Q: What does PET-OMat-S (machine-learned potential) give for ZnAg3 in Cmmm (remark: without LO-TO splitting)?
A: The ω<sub>max</sub>(Γ) is 180 cm-1.

Task: estimate the PET-OMat-S (machine-learned potential) result for ordered Ga<sub>0.25</sub>Sc<sub>0.25</sub>Al<sub>0.5</sub>N in R-3m, No. 166 (remark: without LO-TO splitting).
Answer: ω<sub>max</sub>(Γ) 735 cm-1